Compound  Space group  Functional  Result
CaSc2Ag3  P4/mmm  DFT-r2SCAN  unscreened Drude plasma energy 4.65 eV; smallest eigenvalue of the unscreened plasma frequency tensor 3.62 eV; lowest plasmon frequency 10.89 eV; −ε′/ε″ (633 nm) 0.47; solar absorptance of an opaque sample 38 %; luminous transmittance T_lum for a 10 nm thin film 48 %
Sn₄Zr₅  P6₃/mcm, No. 193  DFT-r2SCAN  unscreened Drude plasma energy 2.86 eV; smallest eigenvalue of the unscreened plasma frequency tensor 2.30 eV; lowest plasmon frequency 16.56 eV; solar absorptance of an opaque sample 48 %; luminous transmittance T_lum for a 10 nm thin film 27 %; bandwidth of hyperbolic dispersion 0.00 eV
Y3ZrAl8  P3m1  DFT-r2SCAN  unscreened Drude plasma energy 3.08 eV; smallest eigenvalue of the unscreened plasma frequency tensor 2.70 eV; lowest plasmon frequency 14.81 eV; solar absorptance of an opaque sample 42 %; luminous transmittance T_lum for a 10 nm thin film 18 %; bandwidth of hyperbolic dispersion 0.00 eV
AgBa₂Ga₃  Fmmm, No. 69  DFT-r2SCAN  unscreened Drude plasma energy 2.89 eV; smallest eigenvalue of the unscreened plasma frequency tensor 1.58 eV; lowest plasmon frequency 9.69 eV; −ε′/ε″ (633 nm) 0.57; solar absorptance of an opaque sample 47 %; luminous transmittance T_lum for a 10 nm thin film 51 %
NSiV₃  Cmcm, No. 63  DFT-r2SCAN  unscreened Drude plasma energy 3.18 eV; smallest eigenvalue of the unscreened plasma frequency tensor 2.96 eV; lowest plasmon frequency 19.55 eV; −ε′/ε″ (633 nm) 0.26; solar absorptance of an opaque sample 39 %; luminous transmittance T_lum for a 10 nm thin film 21 %
AsNiTa₂  Amm2, No. 38  DFT-r2SCAN  unscreened Drude plasma energy 3.65 eV; smallest eigenvalue of the unscreened plasma frequency tensor 3.45 eV; lowest plasmon frequency 21.15 eV; solar absorptance of an opaque sample 46 %; luminous transmittance T_lum for a 10 nm thin film 20 %; bandwidth of hyperbolic dispersion 0.00 eV
GdRh₅  P6/mmm, No. 191  DFT-r2SCAN  unscreened Drude plasma energy 5.43 eV; smallest eigenvalue of the unscreened plasma frequency tensor 5.06 eV; lowest plasmon frequency 9.75 eV; −ε′/ε″ (633 nm) 0.58; solar absorptance of an opaque sample 28 %; luminous transmittance T_lum for a 10 nm thin film 18 %
TiTa2Si  Cmcm  DFT-r2SCAN  unscreened Drude plasma energy 2.86 eV; smallest eigenvalue of the unscreened plasma frequency tensor 2.47 eV; lowest plasmon frequency 19.57 eV; solar absorptance of an opaque sample 43 %; luminous transmittance T_lum for a 10 nm thin film 20 %; bandwidth of hyperbolic dispersion 0.00 eV
Ca₃Pd₄Zn₄  Immm, No. 71  DFT-r2SCAN  unscreened Drude plasma energy 4.62 eV; smallest eigenvalue of the unscreened plasma frequency tensor 3.98 eV; lowest plasmon frequency 7.18 eV; −ε′/ε″ (633 nm) 0.83; solar absorptance of an opaque sample 31 %; luminous transmittance T_lum for a 10 nm thin film 38 %
AlIrPtTi  I4̄m2, No. 119  DFT-r2SCAN  unscreened Drude plasma energy 2.41 eV; smallest eigenvalue of the unscreened plasma frequency tensor 1.62 eV; lowest plasmon frequency 19.67 eV; solar absorptance of an opaque sample 46 %; luminous transmittance T_lum for a 10 nm thin film 17 %; bandwidth of hyperbolic dispersion 0.00 eV
La₂Sc₃  R3̄m, No. 166  DFT-r2SCAN  unscreened Drude plasma energy 2.72 eV; smallest eigenvalue of the unscreened plasma frequency tensor 1.83 eV; lowest plasmon frequency 11.40 eV; −ε′/ε″ (633 nm) 0.44; solar absorptance of an opaque sample 33 %; luminous transmittance T_lum for a 10 nm thin film 19 %
Al₂BaIr  R3m, No. 160  DFT-r2SCAN  unscreened Drude plasma energy 4.14 eV; smallest eigenvalue of the unscreened plasma frequency tensor 1.80 eV; lowest plasmon frequency 11.28 eV; −ε′/ε″ (633 nm) 0.80; solar absorptance of an opaque sample 43 %; luminous transmittance T_lum for a 10 nm thin film 47 %
ScWB4  Immm  DFT-r2SCAN  unscreened Drude plasma energy 6.08 eV; smallest eigenvalue of the unscreened plasma frequency tensor 5.02 eV; lowest plasmon frequency 23.65 eV; solar absorptance of an opaque sample 40 %; luminous transmittance T_lum for a 10 nm thin film 24 %; bandwidth of hyperbolic dispersion 0.00 eV
AgAs₂CuLa₂O₂  P4̄m2, No. 115  DFT-r2SCAN  unscreened Drude plasma energy 2.98 eV; smallest eigenvalue of the unscreened plasma frequency tensor 1.09 eV; lowest plasmon frequency 1.48 eV; transparency window width above the plasmon energy 0.65 eV; solar absorptance of an opaque sample 62 %; luminous transmittance T_lum for a 10 nm thin film 63 %
GaInLa  P3m1, No. 156  DFT-r2SCAN  unscreened Drude plasma energy 3.51 eV; smallest eigenvalue of the unscreened plasma frequency tensor 3.42 eV; lowest plasmon frequency 12.26 eV; solar absorptance of an opaque sample 50 %; luminous transmittance T_lum for a 10 nm thin film 27 %; bandwidth of hyperbolic dispersion 0.00 eV
Ca2CoRu3Si4  P-4m2  DFT-r2SCAN  unscreened Drude plasma energy 3.16 eV; smallest eigenvalue of the unscreened plasma frequency tensor 2.92 eV; lowest plasmon frequency 18.90 eV; solar absorptance of an opaque sample 49 %; luminous transmittance T_lum for a 10 nm thin film 30 %; bandwidth of hyperbolic dispersion 0.00 eV
C₂In₂Nb₃Ti  P3m1, No. 156  DFT-r2SCAN  unscreened Drude plasma energy 3.09 eV; smallest eigenvalue of the unscreened plasma frequency tensor 2.02 eV; lowest plasmon frequency 16.94 eV; solar absorptance of an opaque sample 47 %; luminous transmittance T_lum for a 10 nm thin film 23 %; bandwidth of hyperbolic dispersion 0.00 eV
CaY  P3̄m1, No. 164  DFT-r2SCAN  unscreened Drude plasma energy 1.94 eV; smallest eigenvalue of the unscreened plasma frequency tensor 1.81 eV; lowest plasmon frequency 10.32 eV; −ε′/ε″ (633 nm) 0.38; solar absorptance of an opaque sample 43 %; luminous transmittance T_lum for a 10 nm thin film 33 %
AgAl₂Zn  C2/m, No. 12  DFT-r2SCAN  unscreened Drude plasma energy 8.64 eV; smallest eigenvalue of the unscreened plasma frequency tensor 7.00 eV; lowest plasmon frequency 13.59 eV; −ε′/ε″ (633 nm) 1.1; solar absorptance of an opaque sample 19 %; luminous transmittance T_lum for a 10 nm thin film 15 %
Al₂CuY₆  P4₂/mnm, No. 136  DFT-r2SCAN  unscreened Drude plasma energy 1.89 eV; smallest eigenvalue of the unscreened plasma frequency tensor 1.44 eV; lowest plasmon frequency 12.51 eV; −ε′/ε″ (633 nm) 0.13; solar absorptance of an opaque sample 43 %; luminous transmittance T_lum for a 10 nm thin film 30 %
V6IrSn  Pm-3  DFT-r2SCAN  unscreened Drude plasma energy 2.80 eV; lowest plasmon frequency 19.29 eV; −ε′/ε″ (633 nm) 0.06; solar absorptance of an opaque sample 35 %; luminous transmittance T_lum for a 10 nm thin film 13 %; mean imaginary dielectric constant ε₂ due to interband transitions at wavelengths of 800 to 2500 nm 58
Ca₂InRh₂  C2/c, No. 15  DFT-r2SCAN  unscreened Drude plasma energy 3.08 eV; smallest eigenvalue of the unscreened plasma frequency tensor 2.82 eV; lowest plasmon frequency 10.39 eV; −ε′/ε″ (633 nm) 0.02; solar absorptance of an opaque sample 45 %; luminous transmittance T_lum for a 10 nm thin film 26 %
Al₂GaHf₃NiRu₂  Amm2, No. 38  DFT-r2SCAN  unscreened Drude plasma energy 3.27 eV; smallest eigenvalue of the unscreened plasma frequency tensor 2.37 eV; lowest plasmon frequency 17.21 eV; solar absorptance of an opaque sample 44 %; luminous transmittance T_lum for a 10 nm thin film 22 %; bandwidth of hyperbolic dispersion 0.00 eV
CaCoRuB2  I-4m2  DFT-r2SCAN  unscreened Drude plasma energy 4.01 eV; smallest eigenvalue of the unscreened plasma frequency tensor 2.72 eV; lowest plasmon frequency 14.78 eV; solar absorptance of an opaque sample 59 %; luminous transmittance T_lum for a 10 nm thin film 38 %; bandwidth of hyperbolic dispersion 0.00 eV